DFT results

Se-substituted In2O3 (Ia-3, 6.25% of the In sublattice, dopant concentration 1.9×10²¹ cm⁻³), neutral dopant in a periodic supercell, site coordinated by 6 O, undoped r2SCAN lattice parameters, site symmetry 1, without SOC / TASK on r2SCAN geometries (remark: not checked against measurements; another form is close in energy, and other methods may prefer it) / calculated mean energy of the second-lowest impurity band in the gap (above the valence band edge) 0.65 eV / calculated bottom of the second-lowest impurity band in the gap (above the valence band edge) 0.44 eV / calculated top of the second-lowest impurity band in the gap (above the valence band edge) 0.70 eV / filling of the second-lowest impurity band in the gap 100 % / share on Se of the second-lowest impurity band in the gap 15 % / share on Se's neighbors of the second-lowest impurity band in the gap 67 %
InGaZnO4 (space group R3m) doped with 3.1×10²¹ cm⁻³ Sb on 25% of the Ga sites, crystal with separate Ga and Zn layers, neutral dopants in a periodic supercell, undoped r2SCAN lattice parameters, C_s site symmetry, without SOC / HSE06 on r2SCAN geometries (remark: not checked against measurements) / calculated mean energy of the second-lowest impurity band in the gap (above the valence band edge) 0.55 eV / calculated bottom of the second-lowest impurity band in the gap (above the valence band edge) 0.09 eV / calculated top of the second-lowest impurity band in the gap (above the valence band edge) 0.65 eV / filling of the second-lowest impurity band in the gap 100 % / share on Sb of the second-lowest impurity band in the gap 31 % / share on Sb's neighbors of the second-lowest impurity band in the gap 46 %
As-doped GaN (P63mc, 6.25% of N sites substituted, 2.7×10²¹ cm⁻³), periodically repeated neutral dopants, lattice constants fixed at the undoped r2SCAN values, no SOC / LAK on r2SCAN geometries (remark: not checked against measurements; the valence band edge is ill-defined) / calculated mean energy of the second-lowest impurity band in the gap (above the valence band edge) 0.66 eV / calculated bottom of the second-lowest impurity band in the gap (above the valence band edge) -0.02 eV / calculated top of the second-lowest impurity band in the gap (above the valence band edge) 1.18 eV / filling of the second-lowest impurity band in the gap 100 % / share on As of the second-lowest impurity band in the gap 30 % / share on As's neighbors of the second-lowest impurity band in the gap 26 %
In2O3 (cubic, Ia-3) with a substitutional Se content of 9.5×10²⁰/cm³ (2.08% of O lattice sites), periodically repeated neutral dopants, lattice constants fixed at the undoped r2SCAN values, no SOC / TASK on r2SCAN geometries (remark: not checked against measurements) / calculated mean energy of the second-lowest impurity band in the gap (above the valence band edge) 0.50 eV / calculated bottom of the second-lowest impurity band in the gap (above the valence band edge) 0.46 eV / calculated top of the second-lowest impurity band in the gap (above the valence band edge) 0.54 eV / filling of the second-lowest impurity band in the gap 100 % / share on Se of the second-lowest impurity band in the gap 26 % / share on Se's neighbors of the second-lowest impurity band in the gap 9 %